{"formula": "KCaTi2O6", "sg": "P4/mmm, No. 123", "xc": "DFT-r2SCAN", "volume per atom [Å³/atom]": 12}
{"formula": "LaCoSb", "sg": "I4_1md, No. 109", "xc": "OFR2", "N(E) within ~0.2 eV of EF [states/eV per atom]": 1.089}
{"formula": "SrOsF6", "sg": "R-3m", "xc": "DFT-HSE06", "volume per atom [Å³/atom]": 14}
{"formula": "C12H8N2Te4", "sg": "P-1", "case": "-1% biaxial strain in the (001) plane", "xc": "HSE06+D3(BJ)", "volume per atom [Å³/atom]": 12}